monoclinic HfNF (space group P2₁/c) was studied in r²SCAN, where its static dielectric constant κ equals 21.
Within r2SCAN and r2SCAN+rVV10, monoclinic La₄N₂SeS₂ (space group C2/m) is found to have a static dielectric constant κ of 20.